1. amorphous In-Ga oxide (In:Ga = 3:1), Ga atom (bonded to 4 O; 3.47 Å from the defect) at interstitial H (charge +1; as a hydroxyl; nearest metals In at 2.5 Å, In at 2.7 Å, In at 2.9 Å, In at 3.2 Å and In at 3.3 Å): r2SCAN meta-GGA (remark: not checked against measurements; a learned potential made the glass; without the cell's charged background, about 0.2 eV higher per unit of positive charge; with the core hole its sign may differ) Ga 1s XPS binding energy shift (initial-state approximation) referenced to the mean of all Ga sites in the defect-free film 0.07 eV, ΔEB(Ga 1s, initial state) with respect to the same site in the defect-free cell 0.02 eV
2. amorphous Ga-Zn oxide (Ga:Zn = 5:1), Ga atom (bonded to 4 O; 3.89 Å from the defect) at an O vacancy (charge +2; the missing O was bonded to 2 Ga and 2 Zn; nearest metals Ga at 2.2 Å, Ga at 2.4 Å, Zn at 2.5 Å, Zn at 2.8 Å and Ga at 3.4 Å): r2SCAN meta-GGA (remark: not checked against measurements; a learned potential made the glass; without the cell's charged background, about 0.2 eV higher per unit of positive charge; with the core hole its sign may differ) Ga 1s XPS binding energy shift (initial-state approximation) referenced to the mean of all Ga sites in the defect-free film 0.36 eV, ΔEB(Ga 1s, initial state) with respect to the same site in the defect-free cell -0.04 eV
3. Ga2O3 (amorphous), Ga atom (bonded to 4 O; 3.96 Å from the defect) at an O vacancy (charge +2; the missing O was bonded to 3 Ga; nearest metals Ga at 1.7 Å, Ga at 2.1 Å, Ga at 2.8 Å, Ga at 3.1 Å and Ga at 3.6 Å): r2SCAN meta-GGA (remark: not checked against measurements; a learned potential made the glass; includes a lasting rearrangement of the glass; without the cell's charged background, about 0.2 eV higher per unit of positive charge; with the core hole its sign may differ) Ga 1s XPS binding energy shift (initial-state approximation) referenced to the mean of all Ga sites in the defect-free film 0.14 eV, ΔEB(Ga 1s, initial state) with respect to the same site in the defect-free cell 0.50 eV
4. a-InGaO (In:Ga = 1:5), Ga atom (bonded to 4 O and 1 H; to 4 O without the defect; 2.11 Å from the defect) at interstitial H (charge -1; as H on metal; nearest metals Ga at 1.6 Å, Ga at 2.1 Å, In at 2.9 Å, Ga at 3.0 Å and Ga at 3.0 Å): r2SCAN meta-GGA (remark: not checked against measurements; a learned potential made the glass; usually not the lowest form at this charge; without the cell's charged background, about 0.2 eV higher per unit of positive charge; with the core hole its sign may differ) Ga 1s XPS binding energy shift (initial-state approximation) referenced to the mean of all Ga sites in the defect-free film -0.33 eV, ΔEB(Ga 1s, initial state) with respect to the same site in the defect-free cell -0.03 eV
5. amorphous indium gallium zinc oxide with an atomic ratio of In:Ga:Zn = 1:4:1, Ga atom (bonded to 4 O; 2.76 Å from the defect) at an O vacancy holding one H (charge -1; as H on metal; the missing O was bonded to 1 In, 1 Ga and 1 Zn; nearest metals Zn at 2.2 Å, Ga at 2.2 Å, In at 2.5 Å, Ga at 2.8 Å and Zn at 3.1 Å): r2SCAN meta-GGA (remark: not checked against measurements; a learned potential made the glass; it may ionize in a larger cell; metals trap two of the electrons, and in HSE06 such forms are almost never as stable as charge +1; without the cell's charged background, about 0.2 eV higher per unit of positive charge; with the core hole its sign may differ) Ga 1s XPS binding energy shift (initial-state approximation) referenced to the mean of all Ga sites in the defect-free film -0.02 eV, ΔEB(Ga 1s, initial state) with respect to the same site in the defect-free cell 0.08 eV
6. amorphous indium gallium zinc oxide with an atomic ratio of In:Ga:Zn = 2:3:1, Ga atom (bonded to 4 O; to 5 O without the defect; 3.86 Å from the defect) at interstitial H (charge -1; as a hydroxyl; nearest metals Zn at 2.4 Å, In at 2.5 Å, In at 2.5 Å, Ga at 2.7 Å and Ga at 2.7 Å): r2SCAN meta-GGA (remark: not checked against measurements; a learned potential made the glass; metals trap two of the electrons, and in HSE06 such forms are almost never as stable as charge +1; without the cell's charged background, about 0.2 eV higher per unit of positive charge; with the core hole its sign may differ) Ga 1s XPS binding energy shift (initial-state approximation) referenced to the mean of all Ga sites in the defect-free film 0.33 eV, ΔEB(Ga 1s, initial state) with respect to the same site in the defect-free cell -0.01 eV
7. amorphous In-Ga-Zn oxide (In:Ga:Zn = 1:3:6), Ga atom (bonded to 4 O; 2.81 Å from the defect) at an O vacancy holding one H (charge -1; as H on metal; the missing O was bonded to 1 Ga and 3 Zn; nearest metals Zn at 1.5 Å, Ga at 1.7 Å, Zn at 2.0 Å, Zn at 2.3 Å and Ga at 3.5 Å): r2SCAN meta-GGA (remark: not checked against measurements; a learned potential made the glass; metals trap two of the electrons, and in HSE06 such forms are almost never as stable as charge +1; without the cell's charged background, about 0.2 eV higher per unit of positive charge; with the core hole its sign may differ) Ga 1s XPS binding energy shift (initial-state approximation) referenced to the mean of all Ga sites in the defect-free film -0.07 eV, ΔEB(Ga 1s, initial state) with respect to the same site in the defect-free cell -0.03 eV
8. amorphous indium gallium zinc oxide with an atomic ratio of In:Ga:Zn = 10:1:1, Ga atom (bonded to 4 O; 2.72 Å from the defect) at interstitial H (charge -1; as a hydroxyl; nearest metals Ga at 2.7 Å, Zn at 2.7 Å, In at 2.8 Å, In at 3.0 Å and In at 3.2 Å): r2SCAN meta-GGA (remark: not checked against measurements; a learned potential made the glass; it may ionize in a larger cell; metals trap two of the electrons, and in HSE06 such forms are almost never as stable as charge +1; includes a lasting rearrangement of the glass; without the cell's charged background, about 0.2 eV higher per unit of positive charge; with the core hole its sign may differ) Ga 1s XPS binding energy shift (initial-state approximation) referenced to the mean of all Ga sites in the defect-free film -0.38 eV, ΔEB(Ga 1s, initial state) with respect to the same site in the defect-free cell -0.26 eV
9. amorphous Ga-Zn oxide (Ga:Zn = 1:5), Ga atom (bonded to 4 O; 2.94 Å from the defect) at an O vacancy (charge +2; the missing O was bonded to 4 Zn; nearest metals Zn at 1.9 Å, Zn at 2.0 Å, Zn at 2.3 Å, Zn at 2.4 Å and Ga at 2.9 Å): r2SCAN meta-GGA (remark: not checked against measurements; a learned potential made the glass; without the cell's charged background, about 0.2 eV higher per unit of positive charge; with the core hole its sign may differ) Ga 1s XPS binding energy shift (initial-state approximation) referenced to the mean of all Ga sites in the defect-free film -0.42 eV, ΔEB(Ga 1s, initial state) with respect to the same site in the defect-free cell -0.08 eV
10. amorphous indium gallium zinc oxide with an atomic ratio of In:Ga:Zn = 2:1:3, Ga atom (bonded to 4 O; 3.21 Å from the defect) at an O vacancy holding one H (charge +1; as H on metal; the missing O was bonded to 2 In, 1 Ga and 1 Zn; nearest metals Ga at 1.7 Å, In at 2.2 Å, In at 2.5 Å, Zn at 2.5 Å and Ga at 3.2 Å): r2SCAN meta-GGA (remark: not checked against measurements; a learned potential made the glass; without the cell's charged background, about 0.2 eV higher per unit of positive charge; with the core hole its sign may differ) Ga 1s XPS binding energy shift (initial-state approximation) referenced to the mean of all Ga sites in the defect-free film 0.34 eV, ΔEB(Ga 1s, initial state) with respect to the same site in the defect-free cell 0.15 eV
11. amorphous indium gallium zinc oxide with an atomic ratio of In:Ga:Zn = 3:2:1, Ga atom (bonded to 4 O; 3.45 Å from the defect) at interstitial H (charge -1; as H on metal; nearest metals Zn at 1.7 Å, In at 2.0 Å, Ga at 3.0 Å, In at 3.3 Å and Zn at 3.4 Å): r2SCAN meta-GGA (remark: not checked against measurements; a learned potential made the glass; usually not the lowest form at this charge; includes a lasting rearrangement of the glass; without the cell's charged background, about 0.2 eV higher per unit of positive charge; with the core hole its sign may differ) Ga 1s XPS binding energy shift (initial-state approximation) referenced to the mean of all Ga sites in the defect-free film -0.04 eV, ΔEB(Ga 1s, initial state) with respect to the same site in the defect-free cell -0.17 eV
12. amorphous indium gallium zinc oxide with an atomic ratio of In:Ga:Zn = 3:1:1, Ga atom (bonded to 4 O; 3.80 Å from the defect) at an O vacancy holding two H (charge 0; as two H on metals; the missing O was bonded to 4 In; nearest metals In at 2.1 Å, In at 2.2 Å, In at 2.4 Å, In at 2.6 Å and In at 3.8 Å): r2SCAN meta-GGA (remark: not checked against measurements; a learned potential made the glass; the structure isn't a minimum in HSE06; with the core hole its sign may differ) Ga 1s XPS binding energy shift (initial-state approximation) referenced to the mean of all Ga sites in the defect-free film 0.42 eV, ΔEB(Ga 1s, initial state) with respect to the same site in the defect-free cell 0.06 eV